* Al4GaAg3Ba2 (space group C222, #21), Sr_{Ba}, substituted fraction x = 1/6: r2SCAN+D3(BJ) (remark: doubtful: it includes the strain energy of another functional's geometry) energy of substitution -0.18 eV
* AlB2-type ScB2 (space group P6/mmm), Na substituting for Sc, 1 in 8: DFT-r2SCAN energy of substitution 4.00 eV
* palmierite-type Nb2Ba3O8, Ge_{O} (2-fold site), substituted fraction x = 1/32: DFT-r2SCAN energy of substitution 7.65 eV
* wolframite-type MgMoO4 (space group P2/c), Ga substituting for Mo, 1 in 4: DFT-PBEsol energy of substitution 7.65 eV
* Lu2SiO5 (space group P2_1/c, #14), Se_{O} (site 2 of 5), substituted fraction x = 1/20: optB86b-vdW (remark: doubtful: it includes the strain energy of another functional's geometry) energy of substitution 4.88 eV
* Ni8Sc3Mg (space group Cm, #8), Cu_{Ni} (site 1 of 4), substituted fraction x = 1/24: DFT-PBEsol energy of substitution 0.31 eV
* Cd2HgZnTe4 (space group Amm2), boron at the zinc position, 1 out of 4: DFT-HSE06 (remark: doubtful: it includes the strain energy of another functional's geometry) energy of substitution 4.09 eV
* MgCN2 (space group R-3m, #166), Cd_{Mg}, substituted fraction x = 1/8: DFT-PBEsol energy of substitution 3.06 eV